Relaxed structures from a DFT study of Li on Ga's site in Ga7AlAs8 (F-43m)

They can include metastable forms and reference structures, such as a clean host or a free molecule. Learned potentials proposed many of the starting structures, and made any amorphous part.

A periodic cell (Al4As32Ga27Li, charge -2), relaxed in r2SCAN:
64
Lattice="0 11.3396 0 -11.3396 0 0 0 0 11.3396" pbc="T T T"
Ga -2.821 2.821 0.039
Al -0.005 5.664 0.001
Ga -8.519 8.518 0.039
Al -5.677 11.334 0
Li -0.051 11.29 0.047
As -7.095 1.416 1.415
As -1.392 1.422 1.386
As -9.924 4.245 1.416
As -4.257 4.265 1.413
As -7.074 7.083 1.413
As -1.406 7.112 1.402
As -9.918 9.949 1.386
As -4.228 9.935 1.403
Ga -2.808 0.068 2.804
Ga -5.672 2.834 2.826
Ga -0.044 2.821 2.816
Ga -8.506 5.668 2.826
Ga -2.821 5.69 2.817
Ga -11.272 8.532 2.804
Ga -5.649 8.52 2.817
Ga -8.519 11.297 2.816
As -9.932 1.408 4.243
As -4.254 7.086 4.249
As -1.406 9.933 4.223
As -4.265 1.416 4.262
As -7.091 4.249 4.254
As -1.416 4.265 4.253
As -9.924 7.074 4.261
As -7.075 9.924 4.253
Ga -2.821 8.519 5.645
Ga -5.677 0.001 5.674
Ga -8.517 2.823 5.665
Ga -2.83 2.834 5.668
Al -5.673 5.667 5.667
Ga 0.001 5.663 5.674
Ga -8.506 8.51 5.668
Al -0.005 11.334 5.671
As -7.095 1.408 7.091
As -1.419 1.416 7.091
As -9.932 4.245 7.091
As -4.259 4.249 7.085
As -7.091 7.081 7.086
As -1.418 7.083 7.071
As -9.923 9.92 7.091
As -4.257 9.922 7.071
Ga -8.543 0.045 8.539
Ga -11.295 2.796 8.539
Ga -5.669 2.824 8.512
Ga -8.516 5.67 8.512
Ga -2.832 5.667 8.501
Ga -5.672 8.508 8.502
Ga -0.044 8.52 8.514
Ga -2.821 11.296 8.514
As -4.247 1.407 9.928
As -7.096 4.243 9.928
As -1.42 4.245 9.919
As -9.933 7.093 9.927
As -4.265 7.075 9.921
As -7.096 9.919 9.918
As -1.392 9.949 9.914
As -9.987 1.353 9.982
Ga -8.545 2.796 11.291
Ga -5.678 5.662 11.334
Ga -2.808 8.532 11.269

A periodic cell (Al4As32Ga27Li, charge -2), relaxed in r2SCAN:
64
Lattice="0 11.3396 0 -11.3396 0 0 0 0 11.3396" pbc="T T T"
Al -5.677 0.003 0.004
Ga -0.047 0.019 0.01
Ga -2.816 2.787 0.005
Ga -8.539 2.883 0.031
Al -11.299 5.631 0.036
Ga -5.67 5.663 0.005
Ga -8.512 8.499 0.001
Ga -2.825 8.508 0.001
As -7.094 1.42 1.415
As -1.383 1.454 1.414
As -4.236 4.253 1.415
As -7.086 7.086 1.426
As -1.415 7.079 1.414
As -9.92 9.937 1.412
As -4.262 9.916 1.412
As -9.969 4.207 1.461
Ga -2.801 0.028 2.76
Ga -5.667 2.838 2.832
Ga -8.539 5.639 2.782
Ga -11.334 8.507 2.83
Ga -5.663 8.501 2.831
Ga -8.518 0.022 2.878
Li -0.013 2.793 2.877
Ga -2.816 5.661 2.881
As -9.92 1.427 4.241
As -4.222 1.426 4.238
As -7.095 4.257 4.248
As -1.382 4.252 4.215
As -7.069 9.921 4.243
As -1.404 9.949 4.239
As -9.919 7.082 4.254
As -4.261 7.092 4.257
Al -11.277 0.018 5.649
Ga -8.519 2.791 5.644
Ga -2.803 2.905 5.637
Ga -0.046 5.659 5.647
Ga -2.818 8.52 5.647
Ga -5.651 0.017 5.651
Al -5.676 5.664 5.667
Ga -8.501 8.511 5.66
As -7.071 1.424 7.086
As -1.402 1.43 7.057
As -9.921 4.256 7.071
As -4.259 4.255 7.091
As -7.091 7.084 7.086
As -1.412 7.102 7.088
As -9.922 9.912 7.096
As -4.24 9.931 7.077
Ga -8.5 0.006 8.499
Ga -2.817 0.023 8.486
Ga -11.334 2.839 8.502
Ga -5.664 2.836 8.505
Ga -8.51 5.664 8.509
Ga -2.828 5.672 8.501
Ga -11.331 8.5 8.509
Ga -5.664 8.51 8.494
As -9.919 1.413 9.926
As -4.262 1.411 9.914
As -7.086 4.24 9.924
As -1.418 4.257 9.927
As -9.939 7.075 9.931
As -4.253 7.089 9.925
As -7.087 9.918 9.923
As -1.414 9.921 9.906

A periodic cell (Al8As64Ga55Li, charge -2), relaxed in r2SCAN:
128
Lattice="-11.3396 0 11.3396 0 11.3396 11.3396 -11.3396 11.3396 0" pbc="T T T"
Ga -0.056 0.027 0.027
Ga -5.658 5.655 0.011
Ga -8.515 8.514 0.007
As -1.388 1.447 1.446
As -4.228 4.251 1.418
As -7.084 7.088 1.415
As -9.921 9.944 1.415
Ga -5.647 2.835 2.833
Ga -8.5 5.672 2.838
Ga -11.339 8.528 2.831
Ga -5.665 8.505 2.842
Ga -2.809 5.646 2.893
Ga -8.531 11.371 2.886
As -1.391 4.226 4.225
As -4.26 7.09 4.249
As -12.756 9.942 4.249
As -7.084 9.919 4.24
As -9.944 12.771 4.238
As -4.231 1.418 4.25
As -7.077 4.255 4.252
As -9.92 7.098 4.251
Ga -2.809 2.893 5.644
Ga -0.058 5.644 5.643
Al -11.292 11.363 5.643
Ga -8.529 14.121 5.638
Ga -5.659 0.01 5.656
Ga -8.501 2.842 5.668
Ga -11.33 5.672 5.67
Al -5.664 5.675 5.674
Ga -14.161 8.513 5.655
Ga -8.5 8.518 5.675
Ga -2.841 8.498 5.672
Ga -5.682 11.335 5.672
As -7.086 1.417 7.085
As -4.259 4.248 7.088
As -9.921 4.252 7.097
As -12.756 7.085 7.085
As -7.088 7.087 7.084
As -1.411 7.093 7.09
As -15.589 9.923 7.084
As -9.935 9.922 7.088
As -4.253 9.926 7.085
As -12.755 12.759 7.064
As -7.082 12.767 7.09
As -9.922 15.592 7.063
Ga -8.515 0.008 8.513
Ga -11.34 2.833 8.528
Ga -5.666 2.845 8.503
Ga -14.162 5.656 8.514
Ga -8.499 5.676 8.516
Ga -2.842 5.675 8.493
Ga -11.329 8.505 8.502
Ga -5.674 8.507 8.503
Ga -0.006 8.507 8.503
Ga -8.5 11.334 8.491
Ga -2.84 11.338 8.513
Ga -14.161 11.352 8.493
Ga -11.34 14.177 8.479
Ga -5.664 14.166 8.503
Ga -8.516 17 8.492
As -9.922 1.416 9.944
As -7.084 4.241 9.918
As -12.754 4.251 9.943
As -15.59 7.083 9.924
As -9.933 7.091 9.918
As -4.255 7.088 9.922
As -18.426 9.925 9.923
As -12.756 9.922 9.922
As -7.089 9.926 9.922
As -1.41 9.92 9.918
As -15.591 12.757 9.922
As -9.921 12.758 9.91
As -4.259 12.761 9.92
As -12.757 15.596 9.911
As -7.086 15.592 9.919
As -9.925 18.425 9.922
Ga -5.682 5.674 11.333
Ga -8.499 8.494 11.332
Ga -2.841 8.516 11.334
Al -17.015 11.348 11.346
Ga -11.331 11.337 11.335
Al -5.663 11.335 11.334
Ga -14.176 14.182 11.334
Ga -8.502 14.17 11.336
Al -11.346 17.012 11.335
Ga -8.532 2.889 11.37
Al -11.289 5.647 11.361
Ga -14.162 8.492 11.351
Ga -2.806 14.117 11.363
As -9.944 4.241 12.768
As -12.754 7.063 12.757
As -7.083 7.091 12.766
As -15.591 9.923 12.753
As -9.922 9.912 12.756
As -4.258 9.922 12.761
As -18.443 12.753 12.75
As -12.757 12.755 12.754
As -7.077 12.757 12.753
As -15.603 15.592 12.755
As -9.92 15.597 12.751
As -12.755 18.436 12.751
Ga -8.531 5.639 14.118
Ga -2.807 11.365 14.116
Ga -11.341 8.48 14.175
Ga -5.665 8.506 14.164
Ga -14.177 11.336 14.18
Ga -8.502 11.34 14.166
Li -22.66 14.179 14.179
Ga -17.038 14.174 14.172
Ga -11.336 14.177 14.171
Ga -14.176 17.014 14.164
As -9.924 7.063 15.591
As -12.756 9.915 15.592
As -7.088 9.921 15.59
As -15.603 12.757 15.59
As -9.923 12.755 15.593
As -18.444 15.595 15.592
As -12.758 15.594 15.592
As -15.591 18.425 15.591
Ga -8.517 8.493 16.999
Al -11.346 11.338 17.009
Ga -14.177 14.167 17.011
Al -17.015 16.999 16.997
As -9.924 9.925 18.423
As -12.755 12.755 18.432
As -15.591 15.594 18.424
As -18.426 18.421 18.42
Ga -17.011 19.842 19.842

A periodic cell (Al4As32Ga27Li, charge -2), relaxed in HSE06:
64
Lattice="0 11.3396 0 -11.3396 0 0 0 0 11.3396" pbc="T T T"
Al -5.677 0.003 0.004
Ga -0.047 0.019 0.01
Ga -2.816 2.787 0.005
Ga -8.539 2.883 0.031
Al -11.299 5.631 0.036
Ga -5.67 5.663 0.005
Ga -8.512 8.499 0.001
Ga -2.825 8.508 0.001
As -7.094 1.42 1.415
As -1.383 1.454 1.414
As -4.236 4.253 1.415
As -7.086 7.086 1.426
As -1.415 7.079 1.414
As -9.92 9.937 1.412
As -4.262 9.916 1.412
As -9.969 4.207 1.461
Ga -2.801 0.028 2.76
Ga -5.667 2.838 2.832
Ga -8.539 5.639 2.782
Ga -11.334 8.507 2.83
Ga -5.663 8.501 2.831
Ga -8.518 0.022 2.878
Li -0.013 2.793 2.877
Ga -2.816 5.661 2.881
As -9.92 1.427 4.241
As -4.222 1.426 4.238
As -7.095 4.257 4.248
As -1.382 4.252 4.215
As -7.069 9.921 4.243
As -1.404 9.949 4.239
As -9.919 7.082 4.254
As -4.261 7.092 4.257
Al -11.277 0.018 5.649
Ga -8.519 2.791 5.644
Ga -2.803 2.905 5.637
Ga -0.046 5.659 5.647
Ga -2.818 8.52 5.647
Ga -5.651 0.017 5.651
Al -5.676 5.664 5.667
Ga -8.501 8.511 5.66
As -7.071 1.424 7.086
As -1.402 1.43 7.057
As -9.921 4.256 7.071
As -4.259 4.255 7.091
As -7.091 7.084 7.086
As -1.412 7.102 7.088
As -9.922 9.912 7.096
As -4.24 9.931 7.077
Ga -8.5 0.006 8.499
Ga -2.817 0.023 8.486
Ga -11.334 2.839 8.502
Ga -5.664 2.836 8.505
Ga -8.51 5.664 8.509
Ga -2.828 5.672 8.501
Ga -11.331 8.5 8.509
Ga -5.664 8.51 8.494
As -9.919 1.413 9.926
As -4.262 1.411 9.914
As -7.086 4.24 9.924
As -1.418 4.257 9.927
As -9.939 7.075 9.931
As -4.253 7.089 9.925
As -7.087 9.918 9.923
As -1.414 9.921 9.906

A periodic cell (Al4As32Ga27Li, charge -1, net moment 1 μB), relaxed in HSE06 with forces of up to 0.14 eV/Å left:
64
Lattice="0 11.3396 0 -11.3396 0 0 0 0 11.3396" pbc="T T T"
Ga -11.334 0.019 0.009
Al -5.676 0.004 0.008
Ga -2.82 2.835 0.002
Ga -8.534 2.891 0.038
Al -11.296 5.636 0.039
Ga -5.672 5.671 0.002
Ga -2.823 8.505 0.003
As -7.095 1.419 1.412
As -1.426 1.413 1.388
As -4.245 4.263 1.418
As -7.091 7.083 1.42
As -1.415 7.078 1.413
As -9.909 9.929 1.419
As -4.262 9.913 1.409
As -9.989 4.193 1.466
Ga -2.82 0.015 2.797
Ga -5.669 2.838 2.829
Ga -8.54 5.634 2.779
Ga -11.336 8.508 2.829
Ga -5.667 8.497 2.833
Ga -8.499 0.018 2.882
Li -0.019 2.782 2.879
Ga -2.821 5.677 2.881
As -9.929 1.407 4.232
As -4.233 1.432 4.244
As -1.403 4.245 4.205
As -7.095 4.256 4.244
As -9.919 7.079 4.243
As -1.402 9.943 4.245
As -4.266 7.097 4.262
As -7.065 9.913 4.251
Ga -8.516 2.801 5.635
Ga -2.808 2.902 5.644
Ga -0.027 5.658 5.64
Al -11.282 0.013 5.656
Ga -5.649 0.016 5.658
Al -5.676 5.667 5.668
Ga -8.499 8.506 5.662
Ga -2.819 8.523 5.653
As -7.074 1.421 7.083
As -1.403 1.43 7.054
As -9.922 4.25 7.061
As -4.263 4.257 7.092
As -7.087 7.086 7.087
As -1.415 7.098 7.082
As -9.92 9.909 7.096
As -4.242 9.932 7.082
Ga -8.499 0.009 8.5
Ga -2.81 0.029 8.488
Ga -11.335 2.839 8.495
Ga -5.665 2.847 8.512
Ga -8.508 5.669 8.502
Ga -2.824 5.672 8.5
Ga -11.319 8.499 8.515
Ga -5.66 8.513 8.499
As -9.912 1.429 9.92
As -4.258 1.408 9.918
As -7.091 4.247 9.921
As -1.406 4.262 9.92
As -9.933 7.072 9.931
As -4.252 7.086 9.918
As -7.085 9.923 9.918
As -1.418 9.924 9.913
Ga -8.502 8.502 11.337

A periodic cell (Al4As32Ga27Li, charge -2), relaxed in DD-RSH-CAM:
64
Lattice="0 11.3396 0 -11.3396 0 0 0 0 11.3396" pbc="T T T"
Al -5.677 -0.001 0.009
Ga -0.049 0.019 0.009
Ga -2.817 2.781 0.008
Ga -8.54 2.894 0.036
Al -11.299 5.632 0.037
Ga -5.669 5.659 0.008
Ga -8.513 8.506 0.004
Ga -2.825 8.502 0
As -7.097 1.418 1.409
As -1.371 1.461 1.419
As -4.229 4.252 1.416
As -7.089 7.085 1.421
As -1.411 7.074 1.414
As -9.921 9.945 1.415
As -4.256 9.92 1.413
As -9.985 4.206 1.463
Ga -2.799 0.041 2.76
Ga -5.668 2.838 2.827
Ga -8.54 5.631 2.776
Ga -11.331 8.507 2.83
Ga -5.666 8.5 2.827
Ga -8.515 0.021 2.882
Li -0.011 2.79 2.879
Ga -2.816 5.66 2.885
As -9.93 1.424 4.241
As -4.22 1.435 4.238
As -7.096 4.255 4.249
As -1.371 4.251 4.206
As -9.921 7.068 4.245
As -7.068 9.914 4.249
As -1.401 9.957 4.235
As -4.268 7.093 4.263
Al -11.282 0.019 5.65
Ga -5.65 0.02 5.647
Ga -8.517 2.784 5.645
Ga -2.797 2.911 5.63
Ga -2.817 8.524 5.646
Al -5.679 5.659 5.666
Ga -0.049 5.658 5.651
Ga -8.509 8.501 5.655
As -7.067 1.421 7.091
As -1.403 1.431 7.052
As -9.919 4.252 7.063
As -4.259 4.256 7.087
As -7.083 7.086 7.082
As -1.417 7.106 7.091
As -9.922 9.917 7.09
As -4.244 9.931 7.076
Ga -8.511 0.016 8.503
Ga -2.817 0.019 8.486
Ga -11.332 2.838 8.499
Ga -5.666 2.841 8.508
Ga -8.514 5.666 8.502
Ga -2.822 5.663 8.503
Ga -11.326 8.498 8.508
Ga -5.661 8.509 8.502
As -9.921 1.425 9.939
As -4.268 1.404 9.915
As -7.089 4.248 9.921
As -1.41 4.251 9.937
As -9.937 7.073 9.937
As -4.25 7.079 9.922
As -7.088 9.93 9.921
As -1.414 9.914 9.902

A periodic cell (Al4As32Ga27Li, charge -1, net moment 1 μB), relaxed in DD-RSH-CAM with forces of up to 0.12 eV/Å left:
64
Lattice="0 11.3396 0 -11.3396 0 0 0 0 11.3396" pbc="T T T"
Ga -11.331 0.021 0.01
Al -5.676 0.004 0.01
Ga -2.819 2.837 0.003
Ga -8.539 2.892 0.041
Al -11.297 5.633 0.043
Ga -5.673 5.671 0.002
Ga -2.823 8.505 0.002
As -7.094 1.418 1.408
As -1.42 1.419 1.392
As -4.246 4.264 1.419
As -7.093 7.081 1.422
As -1.413 7.077 1.41
As -9.908 9.929 1.419
As -4.262 9.917 1.408
As -10.002 4.187 1.471
Ga -2.817 0.019 2.798
Ga -5.668 2.837 2.829
Ga -8.545 5.63 2.778
Ga -11.335 8.507 2.829
Ga -5.667 8.497 2.832
Ga -8.5 0.018 2.881
Li -0.02 2.777 2.882
Ga -2.82 5.676 2.88
As -9.936 1.407 4.231
As -4.232 1.433 4.245
As -1.396 4.241 4.197
As -7.093 4.26 4.245
As -9.918 7.078 4.242
As -1.399 9.946 4.245
As -4.268 7.093 4.265
As -7.065 9.914 4.25
Ga -8.518 2.802 5.633
Ga -2.805 2.902 5.639
Ga -0.026 5.656 5.637
Al -11.284 0.013 5.656
Ga -5.649 0.017 5.658
Al -5.677 5.666 5.669
Ga -8.499 8.506 5.661
Ga -2.818 8.523 5.653
As -7.075 1.423 7.082
As -1.4 1.43 7.05
As -9.921 4.25 7.061
As -4.263 4.258 7.088
As -7.085 7.084 7.085
As -1.413 7.097 7.081
As -9.922 9.912 7.093
As -4.241 9.932 7.083
Ga -8.499 0.01 8.5
Ga -2.809 0.03 8.488
Ga -11.334 2.838 8.495
Ga -5.665 2.847 8.512
Ga -8.509 5.668 8.504
Ga -2.824 5.673 8.5
Ga -11.319 8.499 8.515
Ga -5.659 8.513 8.499
As -9.911 1.43 9.92
As -4.259 1.406 9.923
As -7.093 4.245 9.922
As -1.402 4.266 9.922
As -9.938 7.067 9.936
As -4.252 7.085 9.918
As -7.082 9.926 9.92
As -1.416 9.926 9.914
Ga -8.502 8.501 11.337
